Calculated properties

DFT (PBEsol) run on Ta₅Mo (Cmmm), 8 GPa finished: D(E) averaged from about 0.2 eV below to about 0.2 eV above E_F = 1.075 states/eV per atom
DFT (PBEsol) run on Cd3Zn3Se5Te (P3m1) finished: cell volume per atom = 26 A^3/atom
hybrid DFT (HSE06) run on Pb₃In₂O₅Se (P4/mmm) finished: computed electronic band gap = 0.6 eV
mBEEF run on KSeO4 (P-1) finished: formation energy from the elements = -1.2 eV/atom